formula & case & theory & remark & chemical shift ΔE$_b$ of the C 1s core level relative to C with 3 H and one N as bonded neighbours in an isolated HSi(NMe2)3 molecule [eV] & C 1s core-level shift in the initial-state approximation, referenced to C bonded to 3 H and N in gaseous HSi(NMe2)3 [eV] & final-state (screening) part of the C 1s shift (relative to C bonded to 3 H and N in gaseous SiH(NMe2)3) [eV] \\
\hline
amorphous SiO$_2$ with a surface OH density of 4.1 nm⁻² & C atom (in C2H7NSi; bonded to 3 H and N; one of 2 alike) of the adsorbed product of the step O-H* + O-SiH(NMe2)2* → (O)2SiH(NMe2)* + HNMe2 (earlier: SiH(NMe2)3 binds at O-H and loses NMe2 as HNMe2), surface coverage 0.69 nm⁻² & r²SCAN ΔSCF on r²SCAN+rVV10 geometries & not checked against measurements; one small patch, and a learned potential made the glass; the surface is metastable, as it has a lower form; the product may have lower forms & 0.33 & 0.72 & -0.39 \\